When Na2PtH6 (Fm-3m, cubic) (biaxial ε∥ = +2%, (001) plane) is calculated with GW (G0W0 from PBE), the calculated smallest direct gap is 6.577 eV.